First-principles data

| compound | space group | system | theory | remark | result |
|---|---|---|---|---|---|
| KB2AsO6 | R-3 | - | SevenNet-0 (machine-learned potential) | without LO-TO splitting | highest zone-center phonon 1185 cm⁻¹ |
| LiCN | Pnma, orthorhombic | +3.6% shear deformation between [001] and [010] | HSE06 hybrid DFT | doubtful: two programs disagree under PBEsol | hole mass (harmonic mean over directions) 4.568 m_e |